Calculated properties

Crystal, Symmetry, Case, Theory, Remark, Result
solid Zr(C12H28N2Si2)2 (C12H28N2Si2 has SMILES C[Si](C)(C)[N-]C1CCCCC1[N-][Si](C)(C)C), -, "crystallizing as discrete molecules in P31, with Z = 3 for the primitive cell", rev-vdW-DF2, -, mean Zr-N bond length 2.077 Å; smallest intermolecular H–H separation 2.07 Å; shortest intermolecular carbon–hydrogen contact distance 2.89 Å; smallest intermolecular C–C separation 3.63 Å
interstitial H in amorphous In-Si-O with an In/Si atomic ratio of 14/1, -, "O–(3 In, 1 Si) sites, mean value", r²SCAN, a learned potential made the glass; not checked against measurements, "energy offset from the mean O site, q = +1 0.63 eV"
V_N defect in the interface region of Si₄O₅N₂ on Si(001), -, "at a depth of 3.0 Å in amorphous Si₄O₅N₂ from interface 2, 3-fold coordinated by Si", HSE06, one site in one model; the defect moves or rebonds away from this site; its rebonding leaves an atom further out short of a bond; this method missed its lab check, "ε(+1/0) − E_VBM, Si 0.57 eV; E_CBM(Si) − ε(+1/0) 0.56 eV; defect level (+1/0) above EV of a-Si₄O₅N₂ 2.88 eV; CTL (+1/0) depth below the a-Si₄O₅N₂ CBM 3.13 eV; ε(0/-1) − E_VBM, Si 0.60 eV; E_CBM(Si) − ε(0/-1) 0.52 eV"
amorphous In2O3, -, "In atom (bonded to 6 O; to 5 O without the defect; 2.93 Å from the defect) at interstitial H (charge -1; as a hydroxyl; nearest metals In at 2.4 Å, In at 2.5 Å, In at 2.7 Å, In at 2.9 Å and In at 2.9 Å)", HSE06 on r2SCAN geometries, "such values missed their lab check, which had only other elements; a learned potential made the glass; it may ionize in a larger cell; metals trap two of the electrons, and in HSE06 such forms are almost never as stable as charge +1; includes a lasting rearrangement of the glass", nuclear quadrupole interaction constant C_Q(¹¹⁵In) 163 MHz
a-InGaO (In:Ga = 1:5), -, "Ga atom (bonded to 4 O; 3.91 Å from the defect) at an O vacancy (charge +2; the missing O was bonded to 1 In and 2 Ga; nearest metals Ga at 2.5 Å, In at 2.7 Å, In at 3.4 Å, Ga at 3.6 Å and Ga at 3.7 Å)", HSE06 on r2SCAN geometries, such values missed their lab check; a learned potential made the glass; includes a lasting rearrangement of the glass, quadrupole interaction constant C_Q of the ⁷¹Ga nucleus 23.4 MHz
zinc-blende ZnSe, F-43m, "Cu on Zn's site, net spin 1 μB at charge 0 and 0 μB at charge -1", HISS, "such barriers missed their lab check, and real ones can be far lower", Marcus barrier for hole capture in charge state -1 0.27 eV
otherwise uncovered (110) surface of InP, -, "reaction CH3* → CH2* + H* (decomposition of an adsorbed fragment; the group's H moves to a surface P atom that is three or more bonds from its site, and its C atom bonds to a surface In atom that is two bonds from its site) at two bonded surface atoms (In-CH3 and P-H), surface cell area 1.47 nm²", rev-vdW-DF2//r2SCAN+rVV10, r2SCAN+rVV10 missed its lab check on barriers, forward activation energy 2.71 eV; reverse activation barrier Ea(rev) 0.88 eV
"AB-type Ru-on-Ru(101̄1) thermal ALD (A = Ru(acac)3, B = Si₂H₆)", -, "doses: 10 Pa for 2 s then 100 Pa for 10 s, with 5 s purges, acac: acetylacetonate", a mean-field microkinetic model on RPBE//rev-vdW-DF2 (worse than guessing on published processes), "this model missed its lab check; the precursor already loosens a ligand as it lands; the model has no sink for the precursor's carbon, so any that stays limits growth; no growth of Ru, with solid Ru2Si3 favoured; that may be false, as this functional puts deposition too far uphill", net areal density of Ru atoms added per cycle at 100 °C 0.00 atoms/nm²; net areal density of Ru atoms added per cycle at 200 °C 0.00 atoms/nm²; net areal density of Ru atoms added per cycle at 300 °C 0.00 atoms/nm²; net areal density of Ru atoms added per cycle at 400 °C 0.00 atoms/nm²
wurtzite gallium mononitride, -, "Wᵢ, charge +2, spin 1, about Cs symmetry, nucleus: Ga with 4 N at 1.92 to 1.97 Å, 3.29 Å from the atom with the most spin, mean of 2 alike", DD-PBE0 on HSE06 geometries, the isotropic part lacks core polarization, isotropic hyperfine parameter a(⁶⁹Ga) 17.1 MHz; ⁶⁹Ga anisotropic hyperfine parameter b (A∥ = a + 2b) 1.04 MHz
SiH₃SiH₂(ads) on F-precovered Rh(111) with an F areal density of 9.9 × 10^14 cm⁻², -, 1.01 nm² surface supercell, RPBE//rev-vdW-DF2, the same calculation in rev-vdW-DF2 missed its lab check on clean surfaces, formation energy relative to SiH₄(g) and H₂(g) -1.14 eV
a-InGaZnO (In:Ga:Zn = 10:1:1), -, "In atom (bonded to 5 O; to 6 O without the defect; 2.80 Å from the defect) at interstitial H (charge +1; as a hydroxyl; nearest metals Zn at 2.5 Å, In at 2.8 Å, In at 2.9 Å, In at 2.9 Å and In at 3.0 Å)", HSE06 on r2SCAN geometries, "such values missed their lab check, which had only other elements; a learned potential made the glass", nuclear quadrupole interaction constant C_Q(¹¹⁵In) 274 MHz
"monoclinic HfO₂(001) after hydroxylation, with 7.6 bridging OH per nm²", -, "one impact of a neutral 25 eV Ar atom, incident along the normal, aimed at a point 0.1 Å from the highest Hf atom, on a line that passes 1.83 Å from O at the top and 1.78 Å from O 0.3 Å below the top, slab at 0 K, depths below the host's highest atom, negative above it", r2SCAN molecular dynamics, "one trajectory, not a mean", projectile–nearest-atom separation at 38.9 fs 2.09 Å; projectile–nearest-atom separation at 47.9 fs 2.47 Å; projectile–nearest-atom separation at 56.9 fs 2.63 Å; projectile–nearest-atom separation at 65.9 fs 3.00 Å; projectile–nearest-atom separation at 74.9 fs 3.54 Å
an O vacancy with added H near the interface of amorphous HfO2 on amorphous Al2O3, -, 0.9 Å into the amorphous HfO2 from interface 1, HSE06, one site in one model; includes a wider rearrangement of the stack; its depth differs with its charge; this method missed its lab check, defect level (+1/-1) above EV of a-HfO₂ 4.49 eV
w-aluminium nitride, -, "Hf_Al-Zn_Al, charge -1, spin 1/2, about Cs symmetry, nucleus: N with 3 Al at 1.87 to 1.89 Å and 1 Hf at 2.13 Å, 2.13 Å from the atom with the most spin", PBEsol on HSE06 geometries, "rough, as it's sensitive to the k-mesh", isotropic part of the nitrogen-14 hyperfine tensor 9.07 MHz; ¹⁴N anisotropic hyperfine constant b (A∥ = a + 2b) 1.04 MHz
"hydroxylated wz-ZnO ((101̄0)) with surface densities of 3.0 terminal OH, 3.0 bridging OH and 3.0 H₂O per nm²", -, "reaction O-H* + MgCp2 → O-Mg(C5H5)* + CpH (first ligand exchange), surface cell area 1.34 nm²", transition-state theory on rev-vdW-DF2//r2SCAN+rVV10, r2SCAN+rVV10 missed its lab check on barriers; a higher saddle may lie on the way; other bonds change too, "log10 of the surface reaction rate constant in s⁻¹, starting from the adsorbed state, at 100 °C 9.0; log10 of the surface reaction rate constant in s⁻¹, starting from the adsorbed state, at 200 °C 9.8; log10 of the surface reaction rate constant in s⁻¹, starting from the adsorbed state, at 300 °C 10.4; log10 of the surface reaction rate constant in s⁻¹, starting from the adsorbed state, at 400 °C 10.8"
wurtzite ZnO alloyed with Cd at 8.33% of the cation sites, -, "(0001) film with εxx = εyy = +1% in the film plane, one Zn₄₄Cd₄O₄₈ SQS supercell, all dipoles reversed together via the layered hexagonal structure", PBEsol, not checked against measurements, "energy barrier for polarization reversal 194.3 meV per formula unit; energy of the switched state relative to the initial state, with the dopant sites unchanged 0.0 meV per formula unit; spontaneous polarization Ps (half the switched charge along c) 79.4 μC cm⁻²"
W (wolfram), "Pm3̄n, #223", Znᵢ, r²SCAN, not checked against measurements, "dissolution energy of Zn, referenced to bulk Zn 6.85 eV"
grain-boundary diffusion of C along the Σ11 (113)[11̄0] symmetric tilt boundary of fcc Au, -, -, PBEsol, the same calculation in r2SCAN missed its lab check, "Arrhenius activation energy for diffusion along [11̄0], including any point-defect formation term 0.73 eV; Arrhenius activation energy for diffusion along [332̄], including any point-defect formation term 0.88 eV; activation energy difference relative to bulk diffusion, along the easiest direction 0.22 eV; effective boundary activation energy with segregation, Qgb + E_seg, minus the bulk activation energy (lowest-Q direction) -0.50 eV"
hydroxylated rutile SnO₂(110) with 4.7 on-top OH and 4.7 bridging OH per square nanometre, -, "reaction O-Ga(NMe2)2* + H2O → O-Ga(NMe2)(OH)* + HNMe2 (co-reactant's ligand exchange; following O-H* + Ga(NMe2)3 → O-Ga(NMe2)2* + HNMe2; the grafted Ga is bonded to one O and one OH of the surface), surface cell area 1.29 nm²", HSE06-D3(BJ)//r2SCAN+rVV10, not checked against measurements; other bonds change too; sensitive to the slab's thickness; the reference surface relaxed to a lower form; the starting surface has a lower form; the surface rearranged as it relaxed, "reaction energy from separated reactants to separated products 1.23 eV; reaction energy ΔE, separated reactants → separated products, at the most favorable site found -0.18 eV; product-complex energy relative to the separated reactants (products adsorbed, not yet desorbed) -0.73 eV"
subsurface interstitial N under the Si/Ti-terminated TiSi(210) surface, -, "axes b < c < a, the most weakly bound atom of an adsorbed layer of 5.1 N atoms/nm² (5 per cell), with the others left on the surface, most stable site up to 2.15 Å deep", r2SCAN+rVV10 on rescaled rev-vdW-DF2 geometries, the same calculation in rev-vdW-DF2 missed its lab check on pure metals, ΔE relative to on-surface N 0.35 eV
ordered Mg₀.₁₂₅Zn₀.₈₇₅Se, "F4̄3m, #216", "Gd_Zn, ordered alloy, Wyckoff position 4b, coordinated by 4 Se at an average distance of 2.47 Å", HSE06, this method missed its lab check, max. stable charge state q 1 e; lowest thermodynamically stable charge state 0.00 e
interstitial Pt in fluorinated silica glass (SiOF) containing 7% F, -, "q = 0, ensemble mean over amorphous models, lowest-energy site in each", r²SCAN, the glass is a bond-switching model, Bader partial charge of platinum -0.18 e; net spin moment 0.0 μ_B
a-InGaZnO (In:Ga:Zn = 1:1:2), -, "Zn atom (bonded to 4 O at 1.92 to 2.06 Å), quenched, defect-free, sample ID 8", LAK on r2SCAN geometries, such values missed their lab check; a learned potential made the glass, C_Q(⁶⁷Zn) 15.2 MHz
Mg-on-Ga substitution close to the Al₂O₃/GaN(0001) heterointerface, -, "Al₂O₃/GaN interface 1, gallium-polar (0001) orientation of the GaN, 6.2 Å into the GaN", TASK, one site in one model; shallow levels aren't counted, equilibrium defect charge state across the full band gap of GaN -1 e